Computed values

When a neutral V vacancy in VPd2Zn (space group P4/mmm) (32-atom cell) is calculated with DFT (r2SCAN), the average outward breathing displacement of the defect's nearest neighbours is -0.014 Å and the maximum displacement of a host atom from its unrelaxed position is 0.046 Å. When a Ba2MgSr(110) slab (space group P4/mmm) (12.2 Å thick) is calculated with DFT (r2SCAN) (remark: doubtful), the D(E) averaged from about 0.2 eV below to about 0.2 eV above EF is 1.275 states/eV per atom. We ran DFT-PBEsol on CaLa2Ni2 (space group Cmmm) and found that its D(E) averaged from about 0.2 eV below to about 0.2 eV above EF is 0.897 states/eV per atom, its Voigt–Reuss–Hill shear modulus is 14.37 GPa, its Hill-averaged Young's modulus is 38.70 GPa, its Hill-averaged Poisson ratio is 0.347, its isotropic aggregate VP is 3.280 km s⁻¹ and its polycrystalline transverse sound velocity is 1.589 km s⁻¹. We ran hybrid DFT (HSE06) on CeInPd2 (space group P63/mmc) and found that its net spin moment is 0.19 Bohr magnetons per atom. We ran hybrid DFT (HSE06) on Co2NbTe3 (space group P21/m) (remark: doubtful: differences from other cells or methods may come from unequal k-meshes, smearings or other settings) and found that its spin polarization around the Fermi energy is -18.17 %. We ran HSE12s on the point defect Se_S (next to 6 Ca) in Ca2MgS3 (space group P-3m1) (substitution level 1/12) and found that its calculated largest gap near EF is 3.601 eV and its calculated HOMO-LUMO gap is 3.601 eV. We ran optB88-vdW on Hf4MoN6Nb (space group Amm2) and found that its D(E) averaged from about 0.4 eV below to about 0.4 eV above EF is 0.330 states/eV per atom. When Nb2O6Sc (space group P21/c) is calculated with SevenNet-l3i5 (machine-learned potential), the lowest Γ-point phonon frequency excluding acoustic modes (imaginary reported as negative) is 30.36 cm⁻¹. We ran hybrid DFT (HSE06) on a GeNNiSr(100) slab (space group P4/nmm) (5.6 Å thick) (remark: doubtful: it includes the strain energy of another functional's geometry) and found that its E_surf is 1.19 J m-2. When a Rh2Si(100) slab (space group Pnma) (10.7 Å thick) is calculated with mTASK, the calculated band-gap energy is 0.00 eV. We ran hybrid DFT (HSE06) on the point defect Al_As in AsBaSb (space group P3m1) (substitution level 1/9) (remark: doubtful: the cells may differ in a second way, such as a distortion that only some of them made, so their differences needn't come from the stated change) and found that its D(E) averaged from about 0.4 eV below to about 0.4 eV above EF is 0.352 states/eV per atom. When a BaBiCu(11-20) slab (space group P-6m2) (4.6 Å thick) is calculated with DFT (r2SCAN), the calculated band-gap energy is 0.72 eV. We ran optPBE-vdW on Ge2SiSr3Zn3 (space group R32) and found that its volume per atom is 25.1 A^3/atom. When the point defect Cd_Ca in CaLaN4 (space group C2) (substitution level 1/4) is calculated with DFT (r2SCAN), the D(E) averaged from about 0.4 eV below to about 0.4 eV above EF is 0.487 states/eV per atom. When N5Sc6 (space group C2/m) is calculated with hybrid DFT (HSE06), the heat of formation is -1.93 eV/atom. When a N2PU2(11-20) slab (space group P-3m1) (3.7 Å thick) is calculated with LDA+SOC (remark: doubtful: it includes the strain energy of another functional's geometry), the E_surf is 1.82 J m-2. We ran BLYP on the neutral point defect V_Cl (site 2 of 2) in Cl6KLaNa2 (space group R3) (30-site supercell) and found that its total spin magnetic moment of the cell is 0.963 μ_B and its largest local magnetic moment (spin contribution) is 0.245 μ_B. When the point defect Ag_Au in AuZr (space group P4/mmm) (substitution level 1/16) is calculated with DFT (r2SCAN), the a-axis length is 3.075 Å, the cell length c is 4.117 Å, the average distance from the dopant site to its 12 nearest neighbors is 3.030 Å and the per-atom volume change ΔV/V0 is 0.099 %. We ran MS-PBEl on the (10-10) surface of Y3Ag3Si2Ge (space group P-62m) (12.1 Å film) and found that its D(E) averaged from about 0.2 eV below to about 0.2 eV above EF is 0.254 states/eV per atom. When the point defect La_Ca in CaCu2Sr2 (space group P4/mbm) (substitution level 1/6) is calculated with r²SCAN+SOC (remark: doubtful: it includes the strain energy of another functional's geometry), the ΔE_sub is 0.23 eV. We ran SOGGA on Al6GaHf4Zn5 (space group Cm) (near configuration) (remark: doubtful: it includes the strain energy of another functional's geometry) and found that its energy of the pair relative to the two isolated defects is 0.035 eV. We ran DFT-PBEsol on an IrLuSn(10-10) slab (space group P-62m) (12.9 Å thick) and found that its E_surf is 1.61 J m-2. We ran BEEF-vdW on the neutral point defect H_i in Ba2InO6W (space group Fm-3m) (30-atom cell, chemical potentials of the pure elements) (remark: doubtful: it includes the strain energy of another functional's geometry) and found that its formation enthalpy is 2.13 eV. We ran DFT (r2SCAN) on an AlAuS2(101) slab (space group P42/m) (16.7 Å thick) and found that its ⟨dNN⟩ is 2.265 Å, its slab thickness between the outermost nuclei is 16.32 Å and its minimum interatomic distance is 2.113 Å.